Q: What does r2SCAN+rVV10 give for CuHTe (P-1)?
A: The imaginary part of the dielectric constant due to interband transitions at 0.5 eV is 14, the imaginary part of the dielectric constant due to interband transitions at 0.75 eV is 6.7, the imaginary part of the dielectric constant due to interband transitions at 1 eV is 3.9, the imaginary part of the dielectric constant due to interband transitions at 1.25 eV is 2.0, the imaginary part of the dielectric constant due to interband transitions at 1.5 eV is 1.6 and the imaginary part of the dielectric constant due to interband transitions at 2 eV is 1.1.

Q: What does r²SCAN give for tetragonal Ni5B2P (#140)?
A: The imaginary part of the dielectric constant due to interband transitions at 3 eV is 11 and the imaginary part of the dielectric constant due to interband transitions at 5 eV is 7.6.

Task: estimate the r²SCAN result for orthorhombic Ba3Sn5 (#63).
Answer: imaginary part of the dielectric constant due to interband transitions at 0.5 eV 22, imaginary part of the dielectric constant due to interband transitions at 0.75 eV 21, imaginary part of the dielectric constant due to interband transitions at 1 eV 17, imaginary part of the dielectric constant due to interband transitions at 1.25 eV 18, imaginary part of the dielectric constant due to interband transitions at 1.5 eV 13 and imaginary part of the dielectric constant due to interband transitions at 2 eV 19

Task: estimate the r²SCAN result for Sr2MgSn (Fm-3m).
Answer: imaginary part of the dielectric constant due to interband transitions at 3 eV 7.8 and imaginary part of the dielectric constant due to interband transitions at 5 eV 5.3

Q: What does r²SCAN give for Y2Ag15Zn2 (R-3m)?
A: The imaginary part of the dielectric constant due to interband transitions at 3 eV is 5.4 and the imaginary part of the dielectric constant due to interband transitions at 5 eV is 4.2.

Task: estimate the r²SCAN result for orthorhombic Cu2Si (#65).
Answer: imaginary part of the dielectric constant due to interband transitions at 0.5 eV 42, imaginary part of the dielectric constant due to interband transitions at 0.75 eV 51, imaginary part of the dielectric constant due to interband transitions at 1 eV 45, imaginary part of the dielectric constant due to interband transitions at 1.25 eV 36, imaginary part of the dielectric constant due to interband transitions at 1.5 eV 25 and imaginary part of the dielectric constant due to interband transitions at 2 eV 16

Q: What does r2SCAN+rVV10 give for monoclinic La5S7 (#12)?
A: The imaginary part of the dielectric constant due to interband transitions at 3 eV is 0.96 and the imaginary part of the dielectric constant due to interband transitions at 5 eV is 8.0.

Q: What does r²SCAN give for hexagonal ScPt2Ga (#194)?
A: The imaginary part of the dielectric constant due to interband transitions at 3 eV is 14 and the imaginary part of the dielectric constant due to interband transitions at 5 eV is 7.2.

Task: estimate the r²SCAN result for PtZnGa (Cm).
Answer: imaginary part of the dielectric constant due to interband transitions at 0.5 eV 58, imaginary part of the dielectric constant due to interband transitions at 0.75 eV 33, imaginary part of the dielectric constant due to interband transitions at 1 eV 28, imaginary part of the dielectric constant due to interband transitions at 1.25 eV 26, imaginary part of the dielectric constant due to interband transitions at 1.5 eV 19 and imaginary part of the dielectric constant due to interband transitions at 2 eV 9.0

Q: What does r²SCAN give for Nb2Ni2Au (P4/mbm)?
A: The imaginary part of the dielectric constant due to interband transitions at 3 eV is 23 and the imaginary part of the dielectric constant due to interband transitions at 5 eV is 10.

Q: What does r2SCAN+rVV10 give for tetragonal Au4SnBi2Sb (#139)?
A: The imaginary part of the dielectric constant due to interband transitions at 3 eV is 6.3 and the imaginary part of the dielectric constant due to interband transitions at 5 eV is 3.2.

Q: What does r²SCAN give for hexagonal ScHf5Zr3 (#193)?
A: The imaginary part of the dielectric constant due to interband transitions at 0.5 eV is 92, the imaginary part of the dielectric constant due to interband transitions at 0.75 eV is 57, the imaginary part of the dielectric constant due to interband transitions at 1 eV is 40, the imaginary part of the dielectric constant due to interband transitions at 1.25 eV is 28, the imaginary part of the dielectric constant due to interband transitions at 1.5 eV is 23 and the imaginary part of the dielectric constant due to interband transitions at 2 eV is 20.

Task: estimate the r²SCAN result for tetragonal Ru2SnSi (#123).
Answer: imaginary part of the dielectric constant due to interband transitions at 3 eV 14 and imaginary part of the dielectric constant due to interband transitions at 5 eV 8.6

Task: estimate the r²SCAN result for orthorhombic ScZrZn6 (#38).
Answer: imaginary part of the dielectric constant due to interband transitions at 3 eV 17 and imaginary part of the dielectric constant due to interband transitions at 5 eV 12

Q: What does r²SCAN give for hexagonal LaY2Mg6 (#191)?
A: The imaginary part of the dielectric constant due to interband transitions at 3 eV is 6.6 and the imaginary part of the dielectric constant due to interband transitions at 5 eV is 4.7.

Q: What does r²SCAN give for EuGe2-type strontium digermanide?
A: The imaginary part of the dielectric constant due to interband transitions at 0.5 eV is 6.2, the imaginary part of the dielectric constant due to interband transitions at 0.75 eV is 8.4, the imaginary part of the dielectric constant due to interband transitions at 1 eV is 8.8, the imaginary part of the dielectric constant due to interband transitions at 1.25 eV is 8.1, the imaginary part of the dielectric constant due to interband transitions at 1.5 eV is 8.2 and the imaginary part of the dielectric constant due to interband transitions at 2 eV is 18.

Task: estimate the r²SCAN result for tetragonal MgTiAl2 (#123).
Answer: imaginary part of the dielectric constant due to interband transitions at 3 eV 16 and imaginary part of the dielectric constant due to interband transitions at 5 eV 14

Task: estimate the r²SCAN result for cubic VCrRuSi (#216).
Answer: imaginary part of the dielectric constant due to interband transitions at 3 eV 30 and imaginary part of the dielectric constant due to interband transitions at 5 eV 12

Q: What does r²SCAN give for YScPdAu (F-43m)?
A: The imaginary part of the dielectric constant due to interband transitions at 3 eV is 3.8 and the imaginary part of the dielectric constant due to interband transitions at 5 eV is 9.3.

Task: estimate the r2SCAN+rVV10 result for orthorhombic SnSbAs (#44).
Answer: imaginary part of the dielectric constant due to interband transitions at 0.5 eV 80, imaginary part of the dielectric constant due to interband transitions at 0.75 eV 28, imaginary part of the dielectric constant due to interband transitions at 1 eV 19, imaginary part of the dielectric constant due to interband transitions at 1.25 eV 27, imaginary part of the dielectric constant due to interband transitions at 1.5 eV 38 and imaginary part of the dielectric constant due to interband transitions at 2 eV 28

Task: estimate the r²SCAN result for hexagonal YIrGe (#189).
Answer: imaginary part of the dielectric constant due to interband transitions at 0.5 eV 17, imaginary part of the dielectric constant due to interband transitions at 0.75 eV 19, imaginary part of the dielectric constant due to interband transitions at 1 eV 17, imaginary part of the dielectric constant due to interband transitions at 1.25 eV 22, imaginary part of the dielectric constant due to interband transitions at 1.5 eV 19 and imaginary part of the dielectric constant due to interband transitions at 2 eV 12

Q: What does r²SCAN give for Sr2Ag6P5 (I4/mmm)?
A: The imaginary part of the dielectric constant due to interband transitions at 3 eV is 9.7 and the imaginary part of the dielectric constant due to interband transitions at 5 eV is 8.5.

Q: What does r²SCAN give for orthorhombic CaPd6Cu6 (#71)?
A: The imaginary part of the dielectric constant due to interband transitions at 3 eV is 13 and the imaginary part of the dielectric constant due to interband transitions at 5 eV is 4.8.

Q: What does r²SCAN give for orthorhombic MnCu5 (#65)?
A: The imaginary part of the dielectric constant due to interband transitions at 3 eV is 15 and the imaginary part of the dielectric constant due to interband transitions at 5 eV is 5.5.